interstitial-type B defect near the boundary of a SiO₂ layer on Si₃N₄, 1.1 Å into the amorphous Si3N4 from interface 2, bonded to 1 N + 2 O at charge +3, bonded to 1 N + 1 O + 1 Si at charge -1 | r2SCAN (remark: one site in one model; a metastable level in HSE06; the glass itself may hold the carrier; includes a wider rearrangement of the stack; its rebonding leaves an atom further out short of a bond; the defect moves or rebonds away from this site; the same calculation in HSE06 missed its lab check) | E(+2/+1) − EV, with EV of amorphous Si₃N₄: 0.02 eV
interstitial-type H defect near the boundary of non-crystalline Al₂O₃ on non-crystalline Si₃N₄, within amorphous Si₃N₄, 2.4 Å off interface 2, attached to 1 N in charge state q = +1, to 1 Si in charge state q = -1 | HISS (remark: one site in one model; a metastable level in HSE06; not converged with the cell's size; the same calculation in HSE06 missed its lab check) | E(0/-1) − EV, with EV of amorphous Si₃N₄: 1.03 eV